- orthorhombic Zn2TaN3 (Cmc21): r2SCAN max. polar LO freq. 847 1/cm
- monoclinic LiBa2B5O10 (P21/m): r2SCAN max. polar LO freq. 1499 1/cm